| Formula | Space group | Case | Functional | Remark | Result |
|---|---|---|---|---|---|
| F-terminated amorphous HfO2 (6.7 F nm⁻²) | - | surface F atom (bonded to 2 Hf; 1.6 Å below the adsorbate-free surface's top heavy atom) beside intact adsorbed WF6, θ = 0.84 nm⁻² | r2SCAN ΔSCF on r2SCAN+rVV10 geometries | its lab check passed, but had no case like this; one small patch, and a learned potential made the glass; the surface is metastable, as it has a lower form; a bond of the surface opens | core-level F 1s binding energy (from the vacuum level of the adsorbate-free surface, calibrated to one measured line) 690.99 eV |
| rearranged form of fluorinated α-Al2O3(1-102), with terminal F and bridging F, after replacing 3.3 O per nm² by 2 F each | - | periodic surface cell, 1.22 nm² in area | r2SCAN+rVV10 | a rebuilt layer, which a real surface needn't reach | number of broken back bonds in the cell 11 |
| Si0.5Ge0.5(100)(2×1) with two Cl per dimer (one on each atom) | - | etch step H(g) → H (on the site's neighbour Ge), with the surface's Si-Ge parted (the first reaction of H• near the Si-Ge back bond of (*Ge)2SiCl2; once the site has reacted with 1 Cl2), near the site: one Ge that starts bonded to Si at 2.37, Si at 2.39, Si at 2.42 and Ge at 2.47 Å, 1.22 nm² cell | transition-state theory on rev-vdW-DF2//r2SCAN+rVV10 | r2SCAN+rVV10 missed its lab check on barriers; another bond may react more easily; includes the strain of a crowded layer; one random arrangement of the alloy; semilocal DFT tends to lower or remove radicals' barriers; the saddle may be that of another motion | log10 of the rate of crossing the barrier in s⁻¹ (from the gas at 1 Torr, per free site, 25 °C) 5.3; log10 of the rate of crossing the barrier in s⁻¹ (from the gas at 1 Torr, per free site, 250 °C) 5.3; log10 of the rate of crossing the barrier in s⁻¹ (from the gas at 1 Torr, per free site, 600 °C) 5.3 |
| amorphous In-Ga-Zn oxide (In:Ga:Zn = 1:2:1) | - | O atom (neighbours Ga at 1.90 Å (which has 4 O), Zn at 1.99 Å (4 O), Zn at 2.00 Å (5 O), In at 2.19 Å (5 O)), defect-free, quenched sample 5, rearranged to a lower form, 1 eV broadening, energy scale calibrated to ZnO's measured peak | r2SCAN with half a core hole | such values missed their lab check; a learned potential made the glass | onset of the O K-edge absorption (where the cross-section reaches 0.25 Mb) 532.17 eV; centroid of the O K-edge absorption (over 528 to 548 eV) 539.21 eV; peak energy of the O K-edge absorption (1st of 3 peaks) 535.4 eV; peak energy of the O K-edge absorption (2nd of 3 peaks) 541.4 eV; peak energy of the O K-edge absorption (3rd of 3 peaks) 546.1 eV |
| interstitial F in amorphous Ga-Zn-O with an Ga/Zn atomic ratio of 1/2 | - | Q = -1, fluoride ion, CN = 3, r(Ga–F) = 1.92 Å, r(Zn–F) = 2.25/2.31 Å | r²SCAN | a learned potential made the glass | highest harmonic wavenumber of the defect's atoms, with the host held 398 cm-1; Bader charge of that F -0.80 e |
| regular Ge-Ge bond near the Ge(001)/GeO2 interface (nitrided GeO2) | - | layer: amorphous GeO2, distance from interface 2: 0.1 Å, bonded atoms: 3 Ge + 1 O | r²SCAN | one site in one model; one charge is only metastable; the same calculation in HSE06 missed its lab check | transition level above valence band of Ge (0/-2) 0.96 eV |
| cubic Rh | Fm-3m | kink in a step parallel to the [011] direction on the (100) facet, from the unreconstructed (29 -5 3) vicinal surface, kink spacing 10.7 Å, terrace width 9.7 Å | RPBE on rescaled PBEsol geometries | the same calculation in r2SCAN+rVV10 missed its lab check; not converged with the slab's thickness or the k-mesh | kink formation energy 178 meV; mean distance between thermal kinks (estimated at 25 °C for independent kinks) 130 nm; mean distance between thermal kinks (estimated at 200 °C for independent kinks) 11 nm; mean distance between thermal kinks (estimated at 400 °C for independent kinks) 3.1 nm |
| amorphous In-Ga-Zn oxide (In:Ga:Zn = 3:1:1) | - | O atom (bonded to 2 In and 1 Zn; to 3 In and 1 Zn without the defect; 2.23 Å from the defect) at an O vacancy (charge +2; the missing O was bonded to 3 In; nearest metals In at 2.4 Å, In at 2.5 Å, In at 3.0 Å, Zn at 3.1 Å and In at 3.2 Å) | r²SCAN | such values missed their lab check; a learned potential made the glass | quadrupole coupling C_Q of ¹⁷O 3.07 MHz; field-gradient asymmetry η 0.89 |
| amorphous SiO2 with 4.1 F per nm² | - | etch step (*O)3SiF + HF(g) + H2O(g) → (*O)2SiF2 + *OH + H2O(g) (HF breaking the Si-O back bond, with H2O as the proton's relay), at the Si that starts bonded to F at 1.56, O at 1.61, O at 1.62 and O at 1.64 Å, whose 1.64 Å bond breaks, 1.45 nm² cell | r2SCAN+rVV10 | one patch of a glass that a learned potential made; one site of one small amorphous model; the surface is metastable, as it has a lower form | lower bound on the transition state's imaginary frequency 260 cm-1 |
| hydroxylated monoclinic ZrO2(001), with 7.5 bridging OH per nm², after replacing 5.6 OH per nm² by Br | - | reaction OH(surface) + HBr(g) → Br(surface) + H2O(g), 1.07 nm² cell | rev-vdW-DF2//r2SCAN+rVV10 | not checked against measurements | mean reaction energy (from zero up to this coverage) 0.04 eV; mean reaction energy (from 3.7 per nm² up to this coverage) 0.12 eV |
| Si(100)-(2×1):F with one F per dimer Si atom | - | one impact of a neutral 35 eV Ar atom, normal incidence, aimed 0.1 Å from the highest atom (F), path passing 0.11 Å from F 1.5 Å above the top and 0.60 Å from Si at the top, slab at 0 K, depth below the host's highest atom (negative above) | r2SCAN molecular dynamics | one trajectory, not a mean | kinetic energy of the slab (at 66.1 fs) 19.46 eV; kinetic energy of the slab (at 105 fs) 10.40 eV; kinetic energy of the slab (at 188.7 fs) 10.10 eV; kinetic energy of the slab (at 272.4 fs) 9.42 eV; kinetic energy of the slab (at 353.4 fs) 8.31 eV; kinetic energy of the slab (at 437.4 fs) 8.36 eV |
| In-Ga-Zn oxide (amorphous, 3:2:1 metal atomic ratio) | - | Ga atom (neighbours O at 1.82, 1.83, 1.90 and 1.97 Å; nearest metal Ga at 2.82 Å; 1.86 Å from the defect) at an O vacancy (charge +2; the missing O was bonded to 1 In and 2 Ga; nearest metals Ga at 1.9 Å, Ga at 2.1 Å, In at 2.1 Å, In at 3.3 Å and Ga at 3.5 Å) | r²SCAN | such values missed their lab check; a learned potential made the glass; includes a lasting rearrangement of the glass | quadrupole coupling C_Q of ⁷¹Ga 24.3 MHz; field-gradient asymmetry η 0.33 |
| inward migration of N at the ScSi(010) surface with Sc termination | - | axes c < a < b, 1.7 N atoms/nm², from its most stable site up to 2.15 Å deep to that 2.15 to 4.3 Å deep | RPBE on rescaled rev-vdW-DF2 geometries | not checked against measurements; not the effective barrier, as the route passes a lower minimum that would trap the atom | energy of the saddle point relative to the starting site (without zero-point energy) 0.45 eV |
| one-third dissociated H2S monolayer on zinc-blende ZnS(110) (one molecule per surface Zn, fragments SH and H) | - | band of the symmetric Si-C stretch of CH3 bonded to Si (one mode per cell) at the reacting site after the step S-H* + SiMe3(NMe2) → S-SiMe3* + HNMe2, computational cell 1.2 nm² in area | rev-vdW-DF2 | the product may have lower forms | mean length of the stretching bonds 1.870 Å |
| 1T-HfS2 | - | Au_i, dopant-favourable growth limit, μ_Au − μ_Au(elemental) = 0 eV | r2SCAN+rVV10 with HSE06 band edges | not converged with the cell's size; a lower state may be missing; not checked against measurements | formation energy with Fermi level at valence band top (charge +3) -0.93 eV |
| cubic InAl3As4 | P-43m | P_In, ordered alloy | r²SCAN | - | unpaired electrons (charge +2) 0.0; unpaired electrons (charge +1) 1; unpaired electrons (charge 0) 0.0; unpaired electrons (charge -1) 1; local moment on the P atom (charge +1, in its PAW sphere) 0.10 μB; local moment on the P atom (charge -1, in its PAW sphere) 0.17 μB |
| CH2CH2OH/Ru(0001) (methylcyclopentadienyl precoverage 1.9 nm⁻²) | - | slab area 1.59 × 10⁻¹⁴ cm² per cell | r2SCAN+rVV10//rev-vdW-DF2 | the same calculation in rev-vdW-DF2 missed its lab check on clean surfaces; the clean surface's cell may differ in width | change in adsorption energy from the clean surface (positive if weaker) 0.34 eV |
| HfZrO4 | Pc | Sb_Hf, net spin moment: 0 μB for charge +1, 1 μB for charge 0 | HSE06 | one charge is never the lowest (negative U); the host also self-traps holes; such energies were too low in their lab check | vertical emission energy if radiative (hole capture at charge 0) 2.11 eV; vertical photoionization energy (hole release from charge +1) 5.12 eV |
| O vacancy with added H near the interface of orthorhombic Hf0.5Zr0.5O2(100) on amorphous SiO2 | - | depth into orthorhombic Hf0.5Zr0.5O2 from interface 1: 0.7 Å | r²SCAN | one site in one model; the defect moves or rebonds away from this site; the passivant doesn't stay bonded at the defect; its depth differs with its charge; not checked against measurements | binding energy (positive if bound) relative to a free H atom (charge +2 before and after) 0.64 eV |
| TaN | P-6m2 | Mg migration by the interstitial mechanism | RPBE on r2SCAN geometries | not checked against measurements | migration barrier (within the (001) plane) 2.60 eV; upper bound on the migration barrier (in all three dimensions) 4.26 eV; solution energy at the highest saddle (against bulk Mg) 12.55 eV |
| bare Ge(100) p(2×2) surface with tilted dimers | - | C atom (bonded to 3 H and N; one of 6 alike) of intact adsorbed ZrCp(NMe2)3, θ = 0.78 nm⁻² | r2SCAN+rVV10 | - | shortest bond length C-H 1.09 Å; longest bond length C-H 1.10 Å; bond length C-N 1.48 Å; height above the adsorbate-free surface's top heavy atom 0.6 Å |
| hexagonal VN | P-6m2 | Os dissolved, chemical potentials bounded by the elemental phases or spontaneous vacancy formation, competing compounds not considered | PBEsol on r2SCAN geometries | the same calculation in r2SCAN missed its lab check | equilibrium activation energy of diffusion by V vacancies, from its most stable site (V-rich) 7.34 eV; equilibrium activation energy of diffusion by V vacancies, from its most stable site (N-rich) 4.58 eV |
| clean (10-10) surface of wurtzite ZnO | - | C atom (in C5HF6O2; bonded to O and 2 C; one of 2 alike) of reacted hexafluoroacetylacetone (enol) (split into C5HF6O2 (on Zn) and H (on O)), θ = 0.75 nm⁻² | r2SCAN on r2SCAN+rVV10 geometries | other products may be lower; less sure, as electrons probably drifted into a level that the hole pulls down | Bader charge of C (with the core hole, counting its charge) -0.29 e; adsorbate's gain of Bader electrons with the core hole (which overstates the charge transfer) 0.31 |
| the reaction RuO4* → RuO3* + O* on Ru/Si-terminated CsCl-type RuSi(110) precovered with 16.5 Ru per nm² | - | 0.97 nm² cell | r2SCAN+rVV10//rev-vdW-DF2 | the same calculation in rev-vdW-DF2 missed its lab check on clean surfaces' barriers; the surface itself rearranges; the program warned about an electronic state | energy of the transition state relative to the gas-phase reactant -7.67 eV; energy of the transition state less that on the clean surface, both relative to the gas -3.12 eV |